Relaxed structures from a DFT study of Ti on Zr's site at the coherent twin boundary through the cations on (111) in ZrN (Fm-3m)

They can include metastable forms and reference structures, such as a clean host or a free molecule. Learned potentials proposed many of the starting structures, and made any amorphous part.

A guest at one site (N126TiZr125), relaxed in r2SCAN:
252
Lattice="9.7285 0 0 -4.8643 8.4252 0 0 0 37.2119" pbc="T T T"
Zr 1.618 0.934 1.284
Zr 4.868 0.934 1.284
Zr 8.107 0.932 1.285
Zr -0.002 3.745 1.282
Zr 3.243 3.749 1.284
Zr 6.487 3.745 1.282
Zr -1.621 6.551 1.282
Zr 1.625 6.555 1.285
Zr 4.861 6.555 1.285
N 0.004 1.877 2.597
N 3.243 1.872 2.592
N 6.482 1.877 2.597
N -1.621 4.681 2.601
N 1.619 4.675 2.597
N 4.866 4.675 2.597
N -3.237 7.49 2.597
N -0.006 7.49 2.597
N 3.243 7.489 2.609
Zr 0.004 0.002 3.913
Zr 3.243 0.016 3.933
Zr 6.481 0.002 3.913
Zr 1.636 2.8 3.933
Zr 4.85 2.8 3.933
Zr 8.107 2.802 3.912
Zr 0.005 5.62 3.912
Zr 3.243 5.612 3.913
Zr 6.48 5.62 3.912
N 8.107 0.939 5.266
N 1.649 0.952 5.282
N 4.836 0.952 5.282
N 0 3.745 5.262
N 3.243 3.712 5.282
N 6.486 3.745 5.262
N -1.621 6.553 5.262
N 1.619 6.552 5.266
N 4.867 6.552 5.266
Ti 3.243 1.872 6.506
Zr 0.028 1.873 6.571
Zr 6.457 1.873 6.571
Zr -1.621 4.681 6.576
Zr 1.635 4.656 6.571
Zr 4.851 4.656 6.571
Zr -3.228 7.513 6.571
Zr -0.015 7.513 6.571
Zr 3.243 7.489 6.564
N 0.004 0.002 7.84
N 6.482 0.002 7.84
N 3.243 0.051 7.818
N 1.665 2.783 7.818
N 4.82 2.783 7.818
N 8.107 2.804 7.837
N 0.004 5.619 7.837
N 3.243 5.612 7.84
N 6.482 5.619 7.837
Zr 1.633 0.943 9.225
Zr 4.853 0.943 9.225
Zr 8.107 0.938 9.238
Zr -0.001 3.745 9.241
Zr 3.243 3.731 9.225
Zr 6.487 3.745 9.241
Zr -1.621 6.552 9.241
Zr 1.62 6.552 9.238
Zr 4.865 6.552 9.238
N 0 0 10.64
N 6.485 0 10.64
N -1.621 2.81 10.639
N 1.62 2.809 10.634
N 4.866 2.809 10.634
N -3.242 5.616 10.639
N -0.001 5.616 10.639
N 3.243 5.616 10.64
N -1.621 8.423 10.634
Zr 0.002 1.871 11.915
Zr 3.243 1.872 11.914
Zr 6.484 1.871 11.915
Zr -1.621 4.681 11.922
Zr 1.624 4.68 11.915
Zr 4.862 4.68 11.915
Zr -3.243 7.491 11.915
Zr 0 7.491 11.915
Zr 3.243 7.489 11.919
N 1.622 0.936 13.228
N 4.864 0.936 13.228
N 8.107 0.937 13.226
N 0 3.744 13.227
N 3.243 3.744 13.228
N 6.485 3.744 13.227
N -1.621 6.553 13.227
N 1.621 6.553 13.226
N 4.865 6.553 13.226
Zr 0 0 14.58
Zr 3.243 -0.001 14.58
Zr 6.485 0 14.58
Zr 1.621 2.809 14.58
Zr 4.865 2.809 14.58
Zr 8.107 2.806 14.581
Zr 0.002 5.618 14.581
Zr 3.243 5.617 14.58
Zr 6.484 5.618 14.581
N 0.001 1.872 15.901
N 3.243 1.872 15.9
N 6.485 1.872 15.901
N -1.621 4.681 15.9
N 1.622 4.68 15.901
N 4.864 4.68 15.901
N -3.242 7.49 15.901
N 0 7.49 15.901
N 3.243 7.489 15.901
Zr 1.621 0.936 17.214
Zr 4.865 0.936 17.214
Zr 8.107 0.937 17.214
Zr 0 3.745 17.215
Zr 3.243 3.745 17.214
Zr 6.486 3.745 17.215
Zr -1.621 6.553 17.215
Zr 1.621 6.553 17.214
Zr 4.865 6.553 17.214
N 0 0 18.544
N 3.243 0 18.544
N 6.486 0 18.544
N -1.621 2.808 18.545
N 1.622 2.808 18.544
N 4.864 2.808 18.544
N -3.243 5.617 18.545
N 0 5.617 18.545
N 3.243 5.617 18.544
Zr 0 1.872 19.875
Zr 3.243 1.872 19.875
Zr 6.486 1.872 19.875
Zr -1.621 4.681 19.874
Zr 1.622 4.681 19.875
Zr 4.864 4.681 19.875
Zr -3.243 7.489 19.875
Zr 0 7.489 19.875
Zr 3.243 7.489 19.875
N 1.621 0.936 21.188
N 4.864 0.936 21.188
N 8.107 0.936 21.188
N 0 3.745 21.188
N 3.243 3.745 21.188
N 6.486 3.745 21.188
N -1.621 6.553 21.188
N 1.621 6.553 21.188
N 4.864 6.553 21.188
Zr 0 0 22.509
Zr 3.243 0 22.509
Zr 6.486 0 22.509
Zr -1.621 2.808 22.509
Zr 1.622 2.808 22.509
Zr 4.864 2.808 22.509
Zr -3.243 5.617 22.509
Zr 0 5.617 22.509
Zr 3.243 5.617 22.509
N 0 1.872 23.862
N 3.243 1.872 23.863
N 6.485 1.872 23.862
N -1.621 4.681 23.862
N 1.622 4.681 23.862
N 4.864 4.681 23.862
N -3.243 7.489 23.862
N 0 7.489 23.862
N 3.243 7.489 23.862
Zr 1.621 0.936 25.172
Zr 4.864 0.936 25.172
Zr 8.107 0.936 25.172
Zr 0 3.745 25.172
Zr 3.243 3.745 25.172
Zr 6.486 3.745 25.172
Zr -1.621 6.553 25.172
Zr 1.621 6.553 25.172
Zr 4.864 6.553 25.172
N 0 0 26.452
N 3.243 0 26.452
N 6.486 0 26.452
N -1.621 2.808 26.453
N 1.621 2.808 26.452
N 4.864 2.808 26.452
N -3.243 5.617 26.453
N 0 5.617 26.453
N 3.243 5.617 26.452
Zr 0 1.872 27.855
Zr 3.243 1.872 27.855
Zr 6.485 1.872 27.855
Zr -1.621 4.681 27.855
Zr 1.622 4.68 27.855
Zr 4.864 4.68 27.855
Zr -3.243 7.489 27.855
Zr 0 7.489 27.855
Zr 3.243 7.489 27.855
N 0 0 29.258
N 3.243 0.001 29.258
N 6.485 0 29.258
N -1.621 2.808 29.259
N 1.622 2.808 29.258
N 4.864 2.808 29.258
N -3.243 5.617 29.259
N 0 5.617 29.259
N 3.243 5.616 29.258
Zr 1.621 0.936 30.539
Zr 4.865 0.936 30.539
Zr 8.107 0.935 30.538
Zr 0.001 3.744 30.537
Zr 3.243 3.745 30.539
Zr 6.485 3.744 30.537
Zr -1.621 6.554 30.537
Zr 1.622 6.554 30.538
Zr 4.863 6.554 30.538
N -0.001 1.874 31.848
N 3.243 1.872 31.846
N 6.486 1.874 31.848
N -1.621 4.681 31.849
N 1.619 4.68 31.848
N 4.866 4.68 31.848
N -3.242 7.487 31.848
N -0.001 7.487 31.848
N 3.243 7.489 31.848
Zr 0 0 33.2
Zr 3.243 0.003 33.202
Zr 6.486 0 33.2
Zr -1.621 2.807 33.202
Zr 1.624 2.807 33.202
Zr 4.862 2.807 33.202
Zr -3.244 5.618 33.202
Zr 0.001 5.618 33.202
Zr 3.243 5.617 33.2
N 1.619 0.935 34.523
N 4.866 0.935 34.523
N 8.107 0.935 34.524
N -0.001 3.745 34.52
N 3.243 3.747 34.523
N 6.487 3.745 34.52
N -1.621 6.552 34.52
N 1.623 6.554 34.524
N 4.863 6.554 34.524
Zr 0.001 1.874 35.836
Zr 3.243 1.872 35.833
Zr 6.485 1.874 35.836
Zr -1.621 4.681 35.837
Zr 1.62 4.679 35.836
Zr 4.866 4.679 35.836
Zr -3.241 7.488 35.836
Zr -0.002 7.488 35.836
Zr 3.243 7.489 35.839
N 0.001 0 37.163
N 3.243 0.002 37.168
N 6.485 0 37.163
N 1.623 2.807 37.168
N 4.862 2.807 37.168
N 8.107 2.805 37.167
N 0.003 5.618 37.167
N 3.243 5.616 37.163
N 6.483 5.618 37.167

A guest at one site (N126TiZr125), relaxed in r2SCAN:
252
Lattice="9.7285 0 0 -4.8643 8.4252 0 0 0 37.2119" pbc="T T T"
Zr 1.61 0.929 1.3
Zr 4.864 0.932 1.282
Zr 8.119 0.929 1.3
Zr 0 3.748 1.28
Zr 3.24 3.746 1.282
Zr 6.489 3.746 1.282
Zr -1.619 6.551 1.28
Zr 1.619 6.551 1.28
Zr 4.864 6.566 1.3
N 0 1.832 2.617
N 3.241 1.871 2.59
N 6.487 1.871 2.59
N -1.626 4.678 2.598
N 1.626 4.678 2.598
N 4.864 4.683 2.59
N -3.277 7.509 2.617
N 0 7.494 2.598
N 3.277 7.509 2.617
Ti 0 0 3.904
Zr 3.219 0.001 3.904
Zr 6.51 0.001 3.904
Zr 1.61 2.787 3.904
Zr 4.864 2.808 3.909
Zr 8.118 2.787 3.904
Zr 0 5.617 3.899
Zr 3.256 5.637 3.904
Zr 6.473 5.637 3.904
N 1.592 0.919 5.226
N 4.864 0.932 5.248
N 8.136 0.919 5.226
N 3.239 3.747 5.248
N 6.49 3.747 5.248
N 4.864 6.586 5.226
N 0 3.745 5.25
N -1.621 6.553 5.25
N 1.621 6.553 5.25
Zr 0 1.857 6.537
Zr -3.256 7.497 6.537
Zr 3.256 7.497 6.537
Zr 3.242 1.872 6.56
Zr 6.486 1.872 6.56
Zr -1.625 4.679 6.561
Zr 1.625 4.679 6.561
Zr 4.864 4.681 6.56
Zr 0 7.493 6.561
N 0 0 7.833
N -1.618 2.805 7.831
N 1.618 2.805 7.831
N 4.864 2.808 7.829
N -3.244 5.621 7.831
N 0 5.617 7.832
N 3.244 5.621 7.831
N -1.626 8.424 7.831
N 1.626 8.424 7.831
Zr 1.621 0.936 9.234
Zr 4.864 0.936 9.235
Zr 8.107 0.936 9.234
Zr 0 3.744 9.235
Zr 3.243 3.745 9.235
Zr 6.486 3.745 9.235
Zr -1.622 6.553 9.235
Zr 1.622 6.553 9.235
Zr 4.864 6.553 9.234
N 0 0 10.638
N 3.243 0.001 10.637
N 6.485 0.001 10.637
N 1.622 2.808 10.637
N 4.864 2.808 10.637
N 8.106 2.808 10.637
N 0 5.617 10.638
N 3.243 5.616 10.637
N 6.485 5.616 10.637
Zr 0 1.872 11.918
Zr 3.243 1.872 11.92
Zr 6.486 1.872 11.92
Zr -1.621 4.681 11.919
Zr 1.621 4.681 11.919
Zr 4.864 4.681 11.92
Zr -3.243 7.489 11.918
Zr 0 7.489 11.919
Zr 3.243 7.489 11.918
N 1.621 0.936 13.228
N 4.864 0.936 13.228
N 8.107 0.936 13.228
N 0 3.744 13.228
N 3.243 3.745 13.228
N 6.486 3.745 13.228
N -1.622 6.553 13.228
N 1.622 6.553 13.228
N 4.864 6.553 13.228
Zr 0 0 14.581
Zr 3.243 0 14.581
Zr 6.486 0 14.581
Zr -1.621 2.808 14.581
Zr 1.621 2.808 14.581
Zr 4.864 2.808 14.581
Zr -3.243 5.617 14.581
Zr 0 5.617 14.581
Zr 3.243 5.617 14.581
N 0 1.872 15.903
N 3.243 1.872 15.903
N 6.486 1.872 15.903
N -1.622 4.681 15.903
N 1.622 4.681 15.903
N 4.864 4.681 15.903
N -3.243 7.489 15.903
N 0 7.489 15.903
N 3.243 7.489 15.903
Zr 1.621 0.936 17.216
Zr 4.864 0.936 17.217
Zr 8.107 0.936 17.216
Zr 0 3.744 17.216
Zr 3.243 3.745 17.217
Zr 6.486 3.745 17.217
Zr -1.621 6.553 17.216
Zr 1.621 6.553 17.216
Zr 4.864 6.553 17.216
N 0 0 18.546
N 3.243 0 18.546
N 6.486 0 18.546
N -1.621 2.808 18.546
N 1.621 2.808 18.546
N 4.864 2.808 18.547
N -3.243 5.617 18.546
N 0 5.617 18.546
N 3.243 5.617 18.546
Zr 0 1.872 19.876
Zr 3.243 1.872 19.876
Zr 6.486 1.872 19.876
Zr -1.621 4.681 19.876
Zr 1.621 4.681 19.876
Zr 4.864 4.681 19.876
Zr -3.243 7.489 19.876
Zr 0 7.489 19.876
Zr 3.243 7.489 19.876
N 1.621 0.936 21.19
N 4.864 0.936 21.19
N 8.107 0.936 21.19
N 0 3.744 21.19
N 3.243 3.745 21.19
N 6.486 3.745 21.19
N -1.622 6.553 21.19
N 1.622 6.553 21.19
N 4.864 6.553 21.19
Zr 0 0 22.512
Zr 3.243 0 22.512
Zr 6.486 0 22.512
Zr -1.622 2.808 22.512
Zr 1.622 2.808 22.512
Zr 4.864 2.808 22.512
Zr -3.243 5.617 22.512
Zr 0 5.617 22.512
Zr 3.243 5.617 22.512
N 0 1.872 23.865
N 3.243 1.872 23.865
N 6.486 1.872 23.865
N -1.621 4.681 23.865
N 1.621 4.681 23.865
N 4.864 4.681 23.865
N -3.243 7.489 23.865
N 0 7.489 23.865
N 3.243 7.489 23.865
Zr 1.621 0.936 25.174
Zr 4.864 0.936 25.174
Zr 8.107 0.936 25.174
Zr 0 3.745 25.174
Zr 3.243 3.745 25.174
Zr 6.486 3.745 25.174
Zr -1.621 6.553 25.174
Zr 1.621 6.553 25.174
Zr 4.864 6.553 25.174
N 0 0 26.455
N 3.243 0 26.455
N 6.486 0 26.455
N -1.621 2.808 26.455
N 1.621 2.808 26.455
N 4.864 2.808 26.455
N -3.243 5.617 26.455
N 0 5.617 26.455
N 3.243 5.617 26.455
Zr 0 1.872 27.858
Zr 3.243 1.872 27.858
Zr 6.486 1.872 27.858
Zr -1.622 4.681 27.858
Zr 1.622 4.681 27.858
Zr 4.864 4.681 27.858
Zr -3.243 7.489 27.858
Zr 0 7.489 27.858
Zr 3.243 7.489 27.858
N 0 0 29.26
N 3.242 0 29.261
N 6.486 0 29.261
N -1.622 2.808 29.261
N 1.622 2.808 29.261
N 4.864 2.808 29.262
N -3.243 5.617 29.261
N 0 5.617 29.262
N 3.243 5.617 29.261
Zr 1.621 0.936 30.542
Zr 4.864 0.935 30.541
Zr 8.108 0.936 30.542
Zr 0 3.744 30.54
Zr 3.242 3.745 30.541
Zr 6.486 3.745 30.541
Zr -1.622 6.553 30.54
Zr 1.622 6.553 30.54
Zr 4.864 6.554 30.542
N 3.244 1.873 31.85
N 6.484 1.873 31.85
N 4.864 4.679 31.85
N 0 1.874 31.851
N -1.622 4.681 31.851
N 1.622 4.681 31.851
N -3.241 7.488 31.851
N 0 7.489 31.851
N 3.241 7.488 31.851
Zr 0 0 33.203
Zr 3.241 0.001 33.205
Zr 6.487 0.001 33.205
Zr 1.622 2.807 33.205
Zr 4.864 2.808 33.206
Zr 8.107 2.807 33.205
Zr 0 5.617 33.202
Zr 3.245 5.618 33.205
Zr 6.484 5.618 33.205
N 1.621 0.936 34.527
N 4.864 0.933 34.525
N 8.108 0.936 34.527
N 0 3.745 34.525
N 3.24 3.746 34.525
N 6.488 3.746 34.525
N -1.621 6.552 34.525
N 1.621 6.552 34.525
N 4.864 6.554 34.527
Zr 0 1.872 35.838
Zr 3.244 1.873 35.837
Zr 6.485 1.873 35.837
Zr -1.621 4.681 35.841
Zr 1.621 4.681 35.841
Zr 4.864 4.68 35.837
Zr -3.243 7.489 35.838
Zr 0 7.488 35.841
Zr 3.243 7.489 35.838
N 0 0 37.169
N 3.238 0.002 37.169
N 6.491 0.002 37.169
N 1.621 2.803 37.169
N 4.864 2.808 37.169
N 8.108 2.803 37.169
N 0 5.617 37.171
N 3.247 5.62 37.169
N 6.481 5.62 37.169

A guest at one site (N126TiZr125), relaxed in r2SCAN:
252
Lattice="9.7285 0 0 -4.8643 8.4252 0 0 0 37.2119" pbc="T T T"
Zr 1.621 0.936 1.28
Zr 4.864 0.937 1.283
Zr 8.107 0.937 1.283
Zr -0.001 3.744 1.283
Zr 3.243 3.744 1.283
Zr 6.486 3.745 1.281
Zr -1.622 6.553 1.283
Zr 1.621 6.553 1.28
Zr 4.865 6.553 1.283
N 0.001 1.872 2.596
N 3.242 1.872 2.596
N 6.486 1.871 2.595
N -1.62 4.681 2.595
N 1.621 4.68 2.593
N 4.863 4.681 2.595
N -3.243 7.49 2.596
N -0.001 7.489 2.593
N 3.243 7.489 2.593
Zr 0 0 3.918
Zr 3.243 0 3.918
Zr -1.623 2.809 3.916
Zr 1.621 2.808 3.918
Zr 4.866 2.809 3.916
Zr -3.243 5.615 3.916
Zr 0.003 5.618 3.917
Zr 3.24 5.618 3.917
Zr 1.621 8.422 3.917
N 1.621 0.936 5.273
N 4.86 0.939 5.269
N 8.111 0.939 5.269
N 0 3.74 5.269
N 3.243 3.74 5.269
N 6.486 3.745 5.269
N -1.625 6.555 5.269
N 1.621 6.553 5.271
N 4.868 6.555 5.269
Zr 0.011 1.866 6.592
Zr 3.232 1.866 6.592
Zr 6.486 1.87 6.573
Zr -1.62 4.682 6.573
Zr 1.621 4.683 6.572
Zr 4.863 4.682 6.573
Zr -3.243 7.501 6.592
Zr 0.002 7.488 6.572
Zr 3.241 7.488 6.572
N 0.02 0.012 7.869
N 3.222 0.012 7.869
N 6.486 0.002 7.852
N -1.616 2.805 7.854
N 1.621 2.785 7.869
N 4.859 2.805 7.854
N -3.243 5.623 7.854
N -0.002 5.616 7.852
N 3.245 5.616 7.852
Ti 1.621 0.936 9.248
Zr 4.846 0.932 9.248
Zr 8.126 0.932 9.248
Zr 0.013 3.731 9.248
Zr 3.23 3.731 9.248
Zr 6.486 3.745 9.248
Zr -1.627 6.571 9.248
Zr 1.621 6.553 9.249
Zr 4.87 6.571 9.248
N 0.02 0.011 10.628
N 3.223 0.011 10.628
N 6.486 0.002 10.644
N -1.616 2.805 10.643
N 1.621 2.785 10.628
N 4.859 2.805 10.643
N -3.243 5.623 10.643
N -0.002 5.616 10.644
N 3.245 5.616 10.644
Zr 0.011 1.866 11.904
Zr 3.232 1.866 11.904
Zr 6.486 1.87 11.924
Zr -1.62 4.682 11.924
Zr 1.621 4.683 11.925
Zr 4.862 4.682 11.924
Zr -3.243 7.501 11.904
Zr 0.002 7.488 11.925
Zr 3.241 7.488 11.925
N 1.621 0.936 13.223
N 4.86 0.938 13.227
N 8.111 0.938 13.227
N 0 3.74 13.227
N 3.243 3.74 13.227
N 6.486 3.745 13.228
N -1.625 6.555 13.227
N 1.621 6.553 13.226
N 4.868 6.555 13.227
Zr 0 0 14.579
Zr 3.243 0 14.579
Zr -1.623 2.809 14.581
Zr 1.621 2.808 14.579
Zr 4.865 2.809 14.581
Zr -3.243 5.615 14.581
Zr 0.003 5.618 14.58
Zr 3.24 5.618 14.58
Zr 1.621 8.422 14.58
N 0.001 1.872 15.9
N 3.242 1.872 15.9
N 6.486 1.871 15.901
N -1.62 4.681 15.901
N 1.621 4.68 15.903
N 4.863 4.681 15.901
N -3.243 7.49 15.9
N -0.001 7.489 15.903
N 3.243 7.489 15.903
Zr 1.621 0.936 17.216
Zr 4.864 0.937 17.214
Zr 8.107 0.937 17.214
Zr -0.001 3.744 17.214
Zr 3.243 3.744 17.214
Zr 6.486 3.745 17.215
Zr -1.622 6.553 17.214
Zr 1.621 6.553 17.217
Zr 4.865 6.553 17.214
N -0.001 0 18.544
N 3.244 0 18.544
N 6.486 0 18.544
N -1.622 2.809 18.545
N 1.621 2.809 18.544
N 4.865 2.809 18.545
N -3.243 5.616 18.545
N 0 5.617 18.544
N 3.243 5.617 18.544
Zr 0 1.872 19.874
Zr 3.242 1.872 19.874
Zr 6.486 1.872 19.874
Zr -1.621 4.681 19.874
Zr 1.621 4.68 19.874
Zr 4.864 4.681 19.874
Zr -3.243 7.489 19.874
Zr 0 7.489 19.874
Zr 3.243 7.489 19.874
N 1.621 0.936 21.188
N 4.864 0.936 21.187
N 8.107 0.936 21.187
N 0 3.744 21.187
N 3.243 3.744 21.187
N 6.486 3.745 21.187
N -1.622 6.553 21.187
N 1.621 6.553 21.187
N 4.865 6.553 21.187
Zr 3.244 0 22.509
Zr 6.486 0 22.509
Zr 9.728 0 22.509
Zr -1.621 2.808 22.509
Zr 1.621 2.809 22.509
Zr 4.864 2.808 22.509
Zr -3.243 5.617 22.509
Zr 0 5.617 22.509
Zr 3.243 5.617 22.509
N 0 1.872 23.861
N 3.243 1.872 23.861
N 6.486 1.872 23.862
N -1.621 4.681 23.862
N 1.621 4.68 23.861
N 4.864 4.681 23.862
N -3.243 7.489 23.861
N 0 7.489 23.861
N 3.243 7.489 23.861
Zr 1.621 0.936 25.171
Zr 4.864 0.936 25.171
Zr 8.107 0.936 25.171
Zr 0 3.745 25.171
Zr 3.243 3.745 25.171
Zr 6.486 3.745 25.17
Zr -1.621 6.553 25.171
Zr 1.621 6.553 25.17
Zr 4.864 6.553 25.171
N 0 0 26.451
N 3.243 0 26.451
N 6.486 0 26.451
N -1.621 2.808 26.451
N 1.621 2.808 26.451
N 4.864 2.808 26.451
N -3.243 5.617 26.451
N 0 5.617 26.451
N 3.243 5.617 26.451
Zr 0 1.872 27.854
Zr 3.243 1.872 27.854
Zr 6.486 1.872 27.854
Zr -1.621 4.681 27.854
Zr 1.621 4.681 27.854
Zr 4.864 4.681 27.854
Zr -3.243 7.489 27.854
Zr 0 7.489 27.854
Zr 3.242 7.489 27.854
N 0 0 29.256
N 3.243 0 29.256
N 6.486 0 29.256
N -1.621 2.808 29.257
N 1.621 2.808 29.256
N 4.864 2.808 29.257
N -3.243 5.617 29.257
N 0 5.617 29.256
N 3.243 5.617 29.256
Zr 1.621 0.936 30.538
Zr 4.864 0.936 30.537
Zr 8.107 0.936 30.537
Zr 0 3.745 30.537
Zr 3.243 3.745 30.537
Zr 6.486 3.745 30.538
Zr -1.621 6.553 30.537
Zr 1.621 6.553 30.538
Zr 4.864 6.553 30.537
N 0 1.872 31.847
N 3.243 1.872 31.847
N 6.486 1.872 31.846
N -1.621 4.681 31.846
N 1.621 4.68 31.846
N 4.864 4.681 31.846
N -3.243 7.489 31.847
N -0.001 7.489 31.846
N 3.243 7.489 31.846
Zr 3.244 0 33.199
Zr 6.486 0 33.199
Zr 9.728 0 33.199
Zr -1.621 2.808 33.199
Zr 1.621 2.809 33.199
Zr 4.864 2.808 33.199
Zr -3.243 5.617 33.199
Zr 0 5.617 33.199
Zr 3.243 5.617 33.199
N 1.621 0.936 34.52
N 4.864 0.936 34.521
N 8.107 0.936 34.521
N 0 3.744 34.521
N 3.243 3.744 34.521
N 6.486 3.745 34.521
N -1.622 6.553 34.521
N 1.621 6.553 34.521
N 4.865 6.553 34.521
Zr 0 1.872 35.834
Zr 3.242 1.872 35.834
Zr 6.486 1.872 35.834
Zr -1.621 4.681 35.834
Zr 1.621 4.68 35.834
Zr 4.864 4.681 35.834
Zr -3.243 7.489 35.834
Zr 0 7.489 35.834
Zr 3.243 7.489 35.834
N 3.244 0 37.164
N 6.486 0 37.164
N 9.728 0 37.164
N -1.622 2.809 37.163
N 1.621 2.809 37.164
N 4.864 2.809 37.163
N -3.243 5.617 37.163
N 0 5.617 37.164
N 3.243 5.617 37.164
